Crystal & Case & Method & Mean distance between bonded vanadium and oxygen atoms [Å] & Shortest non-bonded O...H distance between molecules [Å] & Closest intermolecular C···C contact [Å] & Closest intermolecular H···H contact [Å] & Shortest non-bonded V...C distance between molecules [Å] \\
\hline
solid V(acac)2O & molecular crystal, space group P-1, 2 formula units per primitive cell & rev-vdW-DF2 & 1.903 & 2.31 & 3.24 & 2.17 & 3.65 \\